{"compound": "NbVO4", "space_group": "#13", "method": "r2SCAN+U", "highest spin moment in any atom-centred sphere [Bohr magnetons]": 1.51}
{"compound": "NaSr2CeS4", "space_group": "P2/m", "method": "r2SCAN+rVV10", "highest spin moment in any atom-centred sphere [Bohr magnetons]": 1.00}
{"compound": "NiCr5O9", "space_group": "#147", "method": "r2SCAN+U", "highest spin moment in any atom-centred sphere [Bohr magnetons]": 2.42}
{"compound": "YMnCoGe2", "space_group": "I-4m2", "method": "r2SCAN", "highest spin moment in any atom-centred sphere [Bohr magnetons]": 3.34}
{"compound": "Cr2NiIr2", "space_group": "#12", "method": "r2SCAN", "highest spin moment in any atom-centred sphere [Bohr magnetons]": 2.37}
{"compound": "Ti2VGa", "space_group": "Ama2", "method": "r2SCAN", "highest spin moment in any atom-centred sphere [Bohr magnetons]": 1.62, "energy of the most stable non-altermagnetic spin configuration with respect to the most stable altermagnetic one [meV per magnetic atom]": -80}
{"compound": "HfNbFe2", "space_group": "P4/mmm", "method": "r2SCAN", "highest spin moment in any atom-centred sphere [Bohr magnetons]": 1.55}
{"compound": "CoIr6Zn", "space_group": "#12", "method": "r2SCAN", "highest spin moment in any atom-centred sphere [Bohr magnetons]": 1.99}
{"compound": "SrFeN3", "space_group": "#63", "method": "r2SCAN", "highest spin moment in any atom-centred sphere [Bohr magnetons]": 2.39}
{"compound": "Cs3Fe2Br9", "space_group": "P63/mmc", "method": "r2SCAN+U+rVV10", "highest spin moment in any atom-centred sphere [Bohr magnetons]": 3.97, "energy of the most stable non-altermagnetic spin configuration with respect to the most stable altermagnetic one [meV per magnetic atom]": -16}
{"compound": "Sr3Ti2O6", "space_group": "#71", "method": "r2SCAN+U", "highest spin moment in any atom-centred sphere [Bohr magnetons]": 0.43}
{"compound": "Sr2Ti2Sb2OF2", "space_group": "I4/mmm", "method": "r2SCAN", "highest spin moment in any atom-centred sphere [Bohr magnetons]": 0.54, "energy of the most stable non-altermagnetic spin configuration with respect to the most stable altermagnetic one [meV per magnetic atom]": -32}
{"compound": "V2Ni9Pd", "space_group": "#123", "method": "r2SCAN", "highest spin moment in any atom-centred sphere [Bohr magnetons]": 0.55}
{"compound": "RuOBr2", "space_group": "#71", "method": "r2SCAN+rVV10", "highest spin moment in any atom-centred sphere [Bohr magnetons]": 0.59}
{"compound": "Li2ReCl6", "space_group": "#148", "method": "r2SCAN+rVV10", "highest spin moment in any atom-centred sphere [Bohr magnetons]": 1.83}
{"compound": "Li2NiMn2O6", "space_group": "#64", "method": "r2SCAN+U", "highest spin moment in any atom-centred sphere [Bohr magnetons]": 2.62, "average spin splitting within 1 eV below the valence band maximum [eV]": 0.004, "mean spin splitting ⟨ΔEs⟩ of the empty bands (lowest 1 eV) [eV]": 0.003, "energy of the most stable non-altermagnetic spin configuration with respect to the most stable altermagnetic one [meV per magnetic atom]": 0.0}